r2SCAN meta-GGA gives Mg2Ti3C2O3(0001) surface (space group R-3m) an E_surf of 1.72 J m-2.
r2SCAN meta-GGA predicts that cubic BaTiO3(211) surface has an E_surf of 0.93 J m-2.
r2SCAN meta-GGA gives LiAlSi(001) surface (space group Cmmm) an E_surf of 0.04 J m-2.
r2SCAN+rVV10 predicts that Li6Cu2ZnGe3(101) surface (space group Imm2) has an E_surf of 0.93 J m-2.
r2SCAN+rVV10 predicts that In3AsSe3(010) surface (space group Cm) has an E_surf of 0.55 J m-2.
r2SCAN meta-GGA predicts that the (111) surface of Fe5CoB2 (space group Pmn21) has an E_surf of 2.51 J m-2.
r2SCAN meta-GGA gives MgSb4O11(100) surface (space group C2) an E_surf of 1.52 J m-2.
r2SCAN meta-GGA predicts that the (100) surface of Y3InN (space group Pm-3m) has an E_surf of 1.17 J m-2.
r2SCAN meta-GGA predicts that the (0001) surface of MgAl2Si4C6 (space group P-3m1) has an E_surf of 1.06 J m-2.
r2SCAN+rVV10 gives the (201) surface of SrCd2Sb2 (space group Pnma) (remark: perhaps lowered by a distortion) an E_surf of 0.58 J m-2.
r2SCAN meta-GGA predicts that the (100) surface of CsPO3 (space group P-421c) has an E_surf of 0.32 J m-2.
r2SCAN meta-GGA gives K4Zn2Sn12Ge9(211) surface (space group P42/mmc) (remark: may be polar) an E_surf of 0.63 J m-2.
r2SCAN meta-GGA gives ErBO3(10-14) surface (space group R-3c) an E_surf of 0.98 J m-2.
r2SCAN meta-GGA gives Co2CdIn5(110) surface (space group Cccm) an E_surf of 0.78 J m-2.
r2SCAN+rVV10 gives Al6Sb4Te3(110) surface (space group Imm2) an E_surf of 0.62 J m-2.
r2SCAN meta-GGA gives the (01-15) surface of Sc2PtB3C3Bi (space group R3) an E_surf of 1.55 J m-2.